DFT (r2SCAN) gives ScTi3Ru6Si2 (Immm) a modulus of elasticity in shear of 106 GPa and a Young's modulus of elasticity of 277 GPa. r²SCAN+rVV10 predicts that Tl4TiO4(112) surface (I-4, No. 82) has a surface formation energy of 0.40 J m⁻². HSE06+D3 predicts that YBiO4 (C2/c, No. 15) has a theoretical bandgap of 2.55 eV. DFT (r2SCAN) gives Sr2InRuO6 (R-3, No. 148) a magnetic moment of 0.00 μ_B/atom.